- Ti-doped orthorhombic Pbcn HfO2 with 6.25% of cation sites doped, lattice-matched to the polar phase's (001) plane under -1% biaxial strain, own minimum-energy orientation, cation disorder from a single Hf30Ti2O64 SQS: LDA (remark: not checked against measurements) relative energy (polar Pca2_1 film = 0) 94.0 meV per formula unit
- calcium-doped HfO2 in the polar Pca2_1 phase, Ca on 3.12% of cation sites with compensating V_O on 1.56% of O sites, lattice-matched to the polar phase's (001) plane under +2% biaxial strain, own minimum-energy orientation, cation disorder from a single Hf31CaO63 SQS: HSE06 on r²SCAN+rVV10 geometries (remark: not checked against measurements) relative energy (polar Pca2_1 film = 0) -12.1 meV per formula unit